At the HSE06 hybrid DFT level, ZnHfO3 (space group R-3c) shows a theoretical smallest direct gap of 5.28 eV. According to r2SCAN meta-GGA, Ru$_{3}$TiO$_{8}$ (space group Immm, no. 71) has a density ρ of 6.28 g/cm³, a ΔE vs. competing phases of 43 meV atom⁻¹, an E$_{coh}$ per atom of 5.54 eV per atom and a density of states at the Fermi level of 0.21 per eV per atom. At the r2SCAN, from the optical spectrum level, BiAu$_{3}$Sr$_{2}$ (space group P2$_{1}$/m, no. 11) shows a plasma frequency of the Drude term of 3.06 eV. At the Boltzmann equation in r2SCAN+U, with Cr's mass set to 69.7 level, delafossite cuprous chromite (temperature: 300, mass of: Cr, mass: 69.7) (remark: without scattering by spins) shows a lattice thermal conductivity along the b axis at 300 K (BTE, r2SCAN+U) with the atomic mass of one element modified of 55.92 W/mK and a κ$_{L}$ along c at 300 K (r2SCAN+U BTE, modified mass for one element) of 68.14 W/mK. At the r2SCAN meta-GGA level, the (10-10) surface of Y2Co17 (space group R-3m) shows a specific surface energy of 2.23 J m⁻². At the r2SCAN meta-GGA level, RhHf$_{3}$O (space group Cmcm, no. 63) shows a bulk modulus K of 181 GPa. According to r2SCAN meta-GGA, Fe5Pd4 (space group I4/mmm) has a density ρ of 9.57 g/cm³, a ΔE vs. competing phases of 44 meV atom⁻¹, an E$_{coh}$ per atom of 4.48 eV per atom and a density of states at the Fermi level of 0.72 per eV per atom. At the r2SCAN meta-GGA level, AlY$_{2}$Ge$_{2}$Si (space group Pnma, no. 62) shows a net magnetization of 0.00 μ_B/atom.